| Formula | System | Theory | Remark | Result |
|---|---|---|---|---|
| zinc-blende ZnS | Na-Cl pair (Na(Zn)–Cl(S)), charge 0, atom: Cl with 3 Zn at 2.50 Å and 1 Na at 2.55 Å, part of the defect | r2SCAN | - | Bader charge of Cl (ground state) -0.69 e |
| bilayer of GaSe-type GaInS2 (S-In-Ga-S from the bottom) on SnSe2 in AbC BccB stacking | sites lettered from the bottom, anions in capitals, strained to a common lattice | optB86b-vdW | not checked against measurements | electrostatic potential step (vacuum above minus below) 275.6 mV; interlayer shear mode of rigid layers 14.1 cm-1; interlayer breathing mode of rigid layers 27.5 cm-1 |
| Si dangling bond back-bonded to three Si atoms near the HfO₂/Si(001) interface | 0.6 Å into the Si from interface 1, the upper (001) face of Si against HfO2, total charge 0, reaction: Si-F + H2O → Si-OH + HF | RPBE | one path at one site in one model; the bonds that change differ from those named; an end point may not be fully relaxed; the path dips below its end; not checked against measurements | energy of the final state relative to the neutral passivated site alone and H2O in the gas 1.11 eV |
| glassy Ga₂O₃ | O atom (bonded to 3 Ga; 3.19 Å from the defect) at an O vacancy (charge 0; the missing O was bonded to 3 Ga; nearest metals Ga at 2.1 Å, Ga at 2.1 Å, Ga at 2.3 Å, Ga at 3.0 Å and Ga at 3.2 Å) | r2SCAN | not checked against measurements; a learned potential made the glass; with the core hole its sign may differ | initial-state O 1s binding-energy shift (relative to its element's mean in the defect-free film) 0.61 eV; initial-state O 1s binding-energy shift (relative to the same atom without the defect) 0.12 eV |
| monoclinic zirconium dioxide | Mn at the Zr position, charge -2, spin 5/2, about C1 symmetry, nucleus: O with 3 Zr at 2.10 to 2.21 Å and 1 Mn at 2.33 Å, 2.33 Å from the atom with the most spin | HSE06 | - | isotropic ¹⁷O hyperfine coupling a -5.55 MHz; axial ¹⁷O hyperfine coupling b (A∥ = a + 2b) -1.11 MHz; quadrupole coupling eQVzz/h of ¹⁷O 0.53 MHz; field-gradient asymmetry η 0.45; net spin on the atom (in its Voronoi cell) 0.036 electrons; net s spin on the atom (in its PAW sphere) 0.003 electrons |
| hydroxylated α-cristobalite SiO₂(101) (single silanols, 4.9 OH/nm²) | band of the C-C stretch of CH2 bonded to two C (mixed with the rock of CH2 bonded to two C; wag of CH2 bonded to two C; the highest in wavenumber of 4 such; one mode per cell) at the reacting site after the step O-H* + Ir(EtCp)(cod) → O-Ir(cod)* + EtCpH (cod = 1,5-cyclooctadiene), 1.6 nm² cell | r2SCAN+rVV10 | the product may have lower forms | mean length of the stretching bonds 1.524 Å; Cartesian force constant between the bond's two atoms (along the bond) 17.6 eV/Å²; share of the named motion in the band 27 % |
| gas-phase dissociative ionization e⁻ + BMe2(OPh) → BMe2 + OPh⁺ + 2 e⁻ | - | ωB97M-V//ωB97X-D3(BJ) | not checked against measurements | thermochemical threshold energy at 0 K 13.66 eV |
| gaseous Zr(SiH3)(NMe2)3 | name: tris(dimethylamido)(silyl)zirconium | ωB97M-V without VV10//ωB97X-D3(BJ) | - | dipole moment 4.11 D |